Compound & Case & Functional & Remark & Result \\
\hline
α-cristobalite SiO2(101) with 4.9 single silanols per nm² & etch step (*CH2)SiF3 + HF(g) + H2O(g) → *CH3 + H2O(g) + SiF4(g) (HF breaking the last Si-C back bond, with H2O as the proton's relay), 1.63 nm² cell & HSE06-D3(BJ)//r2SCAN+rVV10 & - & calculated gap of the thin slab with its surface states (before the step) 7.75 eV; highest occupied level of the slab (before the step, relative to vacuum) -9.18 eV; lowest unoccupied level of the slab (before the step, relative to vacuum) -1.43 eV; calculated gap of the thin slab with its surface states (at the transition state) 7.62 eV; calculated gap of the thin slab with its surface states (after the step, with any gaseous product gone) 7.57 eV; highest occupied level of the slab (after the step, with any gaseous product gone, relative to vacuum) -8.84 eV \\
H-Ge(111) surface with each top Ge atom singly terminated & etch step (*Ge)SiHF2 + HF(g) + H2O(g) → *GeH + H2O(g) + SiHF3(g) (HF breaking the last Si-Ge back bond, with H2O as the proton's relay), computational cell spanning 1.25 nm² in the surface plane & HSE06-D3(BJ)//r2SCAN+rVV10 & its k-points omit Γ, so the gap may be too wide; other bonds change too & calculated gap of the thin slab with its surface states (after the step, with any gaseous product gone) 1.82 eV; highest occupied level of the slab (after the step, with any gaseous product gone, relative to vacuum) -4.87 eV; lowest unoccupied level of the slab (after the step, with any gaseous product gone, relative to vacuum) -3.05 eV \\
(0001)-oriented beta-Si3N4 with surface concentrations of 6.0 NH2/nm2 and 6.0 NH/nm2 & reaction N-H* + Ge(OMe)4 → N-Ge(OMe)3* + MeOH (first ligand exchange), calculated in a cell of 1.50 square nanometers & HSE06-D3(BJ)//r2SCAN+rVV10 & - & calculated gap of the thin slab with its surface states (before the step) 4.14 eV; highest occupied level of the slab (before the step, relative to vacuum) -4.87 eV; lowest unoccupied level of the slab (before the step, relative to vacuum) -0.73 eV; calculated gap of the thin slab with its surface states (at the transition state) 4.28 eV; calculated gap of the thin slab with its surface states (after the step, with any gaseous product gone) 4.15 eV; highest occupied level of the slab (after the step, with any gaseous product gone, relative to vacuum) -4.87 eV \\
hydroxylated α-Al2O3(0001), with 15.3 bridging OH per nm² & reaction O-H* + TiI4 → O-TiI3* + HI (first ligand exchange), 1.37 nm² cell & HSE06-D3(BJ)//r2SCAN+rVV10 & - & calculated gap of the thin slab with its surface states (before the step) 5.65 eV; highest occupied level of the slab (before the step, relative to vacuum) -6.32 eV; lowest unoccupied level of the slab (before the step, relative to vacuum) -0.67 eV; calculated gap of the thin slab with its surface states (after the step, with any gaseous product gone) 2.58 eV; highest occupied level of the slab (after the step, with any gaseous product gone, relative to vacuum) -6.74 eV; lowest unoccupied level of the slab (after the step, with any gaseous product gone, relative to vacuum) -4.15 eV \\
silicon (100) surface in the 2×1 reconstruction with one hydrogen atom at each end of every dimer & etch step (*Si)2(*SiH)SiH + H2O2(g) → (*Si)(*SiH)SiH(OH) + *Si(OH) (H2O2 breaking the Si-Si back bond; doped with P; P in place of a subsurface Si, two bonds from the site), computational cell spanning 1.18 nm² in the surface plane & r2SCAN+rVV10 & a state is metallic, and so sensitive to the k-mesh; for very heavy doping, and the dopant's effect is uncertain by about 0.1 eV; its k-points omit Γ, so the gap may be too wide & calculated gap of the thin slab with its surface states (after the step, with any gaseous product gone) 0.04 eV \\
amorphous Si2N2O with 1.7 NH2, 3.4 OH and 3.4 NH per nm² & etch step (*NH)(*O)SiF2 + HF(g) + NH3(g) → (*NH)SiF3 + *OH + NH3(g) (HF breaking the Si-O back bond, with NH3 as the proton's relay; once the site has reacted with 1 HF), at the Si that starts bonded to F at 1.58, F at 1.60, O at 1.62 and N at 1.68 Å, whose 1.62 Å bond breaks, 1.18 nm² cell & HSE06-D3(BJ)//r2SCAN+rVV10 & one patch of a glass that a learned potential made; one site of one small amorphous model; the surface is metastable, as it has a lower form & calculated gap of the thin slab with its surface states (before the step) 5.13 eV; highest occupied level of the slab (before the step, relative to vacuum) -6.18 eV; lowest unoccupied level of the slab (before the step, relative to vacuum) -1.05 eV \\
β-Ga2O3(010) carrying OH groups at 5.8 per nm² terminal and 5.8 per nm² bridging & reaction O-H* + SiH2Cl2 → O-SiH2Cl* + HCl (first ligand exchange), calculated in a cell of 1.37 square nanometers & HSE06-D3(BJ)//r2SCAN+rVV10 & - & calculated gap of the thin slab with its surface states (before the step) 4.62 eV; highest occupied level of the slab (before the step, relative to vacuum) -7.80 eV; lowest unoccupied level of the slab (before the step, relative to vacuum) -3.18 eV \\
bixbyite-structured In2O3 (111) surface without adsorbates & etch step (*Cl)2(*O)2(*OH)InCl → the surface without it + InCl3(g) (InCl3 leaving; once the site has reacted with 3 HCl), computational cell spanning 1.78 nm² in the surface plane & HSE06-D3(BJ)//r2SCAN+rVV10 & - & calculated gap of the thin slab with its surface states (before the step) 2.30 eV; highest occupied level of the slab (before the step, relative to vacuum) -7.58 eV; lowest unoccupied level of the slab (before the step, relative to vacuum) -5.28 eV \\
pristine (110) facet of InP & reaction As4(g) → As4* (adsorption of a growth species), calculated in a cell of 1.47 square nanometers & HSE06-D3(BJ)//r2SCAN+rVV10 & its k-points omit Γ, so the gap may be too wide & calculated gap of the thin slab with its surface states (before adsorption) 2.38 eV; highest occupied level of the slab (before adsorption, relative to vacuum) -5.83 eV; lowest unoccupied level of the slab (before adsorption, relative to vacuum) -3.46 eV; calculated gap of the thin slab with its surface states (with the molecule adsorbed) 2.29 eV; highest occupied level of the slab (with the molecule adsorbed, relative to vacuum) -5.47 eV; lowest unoccupied level of the slab (with the molecule adsorbed, relative to vacuum) -3.18 eV \\
Cl-covered Si0.5Ge0.5(100) surface (2×1, 1 Cl on each dimer atom) & etch step (*Ge)GeCl3 + H(g) → *Ge• + GeHCl3(g) (H• breaking the last Ge-Ge back bond; once the site has reacted with 2 Cl2), at a site with one Ge that starts bonded to Cl at 2.17, Cl at 2.17, Cl at 2.19 and Ge at 2.57 Å, whose 2.57 Å bond breaks, 1.22 nm² cell & HSE06-D3(BJ)//r2SCAN+rVV10 & includes the strain of a crowded layer; its k-points omit Γ, so the gap may be too wide; may include the relief of strain in an etched pit; one random arrangement of the alloy & calculated gap of the thin slab with its surface states (after the step, with any gaseous product gone) 1.14 eV; highest occupied level of the slab (after the step, with any gaseous product gone, relative to vacuum) -6.05 eV; lowest unoccupied level of the slab (after the step, with any gaseous product gone, relative to vacuum) -4.91 eV \\
hydroxylated monoclinic HfO2(-111), with 2.3 terminal OH and 2.3 bridging OH per nm² & reaction O-H* + GeBr4 → O-GeBr3* + HBr (first ligand exchange), calculated in a cell of 1.31 square nanometers & r2SCAN+rVV10 & - & calculated gap of the thin slab with its surface states (before the step) 4.84 eV \\
pristine (110) facet of AlAs & reaction Si2H6(g) → SiH3* + SiH3* (dissociative adsorption; SiH3 goes to the Al atom and SiH3 to the As atom) at two bonded surface atoms (bare Al and bare As), calculated in a cell of 1.36 square nanometers & r2SCAN+rVV10 & its k-points omit Γ, so the gap may be too wide & calculated gap of the thin slab with its surface states (before the step) 1.85 eV; calculated gap of the thin slab with its surface states (at the transition state) 1.45 eV; calculated gap of the thin slab with its surface states (with the products adsorbed) 1.93 eV \\
fluorinated ZnO(0001) (wurtzite) with a bridging-F coverage of 5.6 nm⁻² & etch step *ZnF + HF(g) → *ZnF-F + H (on 1 O), where F is shared with Zn and Zn (HF splitting its H-F bond), initial Zn coordination: O at 1.93, O at 1.93, O at 1.94, F at 2.07 Å, lateral cell area 1.08 nm² & r2SCAN+rVV10 & the polar slab has an unscreened field & calculated gap of the thin slab with its surface states (before the step) 1.59 eV; calculated gap of the thin slab with its surface states (at the transition state) 1.62 eV; calculated gap of the thin slab with its surface states (with the products adsorbed) 1.62 eV \\
clean GaN(10-10) & etch step CF3I(g) → CF3 (on 1 Ga) + I (on 1 Ga), where the CF3 is held only through its F, with no bond from its C to the surface (CF3I breaking its C-I bond), computational cell spanning 0.99 nm² in the surface plane & r2SCAN+rVV10 & - & calculated gap of the thin slab with its surface states (before the step) 1.91 eV; calculated gap of the thin slab with its surface states (at the transition state) 0.80 eV \\
pristine (11-20) facet of AlN & neutral Mg atom on Al's site, calculated in a cell of 1.07 square nanometers & HSE06-D3(BJ)//r2SCAN+rVV10 & its k-points omit Γ, so the gap may be too wide & calculated gap of the thin slab with its surface states (with Mg in the top atomic layer) 1.60 eV; highest occupied level of the slab (with Mg in the top atomic layer, relative to vacuum) -5.89 eV; lowest unoccupied level of the slab (with Mg in the top atomic layer, relative to vacuum) -4.29 eV; calculated gap of the thin slab with its surface states (with Mg in the second atomic layer) 1.33 eV; highest occupied level of the slab (with Mg in the second atomic layer, relative to vacuum) -6.17 eV; lowest unoccupied level of the slab (with Mg in the second atomic layer, relative to vacuum) -4.84 eV \\
clean Si(001)-2×1, strained by +1.5% in its plane & neutral As atom on Si's site, 2.44 nm² cell & HSE06-D3(BJ)//r2SCAN+rVV10 & a carrier lies partly on the slab's underside; its electronic state is in doubt; its k-points omit Γ, so the gap may be too wide; the reference's carrier lies at the surface, so it depends on that one's depth & calculated gap of the thin slab with its surface states (with As in the sixth atomic layer) 0.16 eV; highest occupied level of the slab (with As in the sixth atomic layer, relative to vacuum) -4.89 eV; lowest unoccupied level of the slab (with As in the sixth atomic layer, relative to vacuum) -4.73 eV; calculated gap of the thin slab with its surface states (with As in the ninth atomic layer) 0.14 eV; highest occupied level of the slab (with As in the ninth atomic layer, relative to vacuum) -4.88 eV; lowest unoccupied level of the slab (with As in the ninth atomic layer, relative to vacuum) -4.74 eV \\